Computed values

Formula	Symmetry	Case	Functional	Result
α-Ga$_{2}$O$_{3}$	-	+1% biaxial strain in the (0001) plane	PET-OMat-S (machine-learned potential)	energy relative to the unstrained structure 2.599 meV/atom; mean in-plane stress σ$_{∥}$ (positive = tensile) 4.065 GPa
Cu$_{4}$In$_{3}$AlO$_{8}$	#10	-0.5% uniaxial strain along [001]	PET-OMAD-S (machine-learned potential)	energy relative to the unstrained structure 0.218 meV/atom; axial stress under uniaxial loading (tensile positive) -1.121 GPa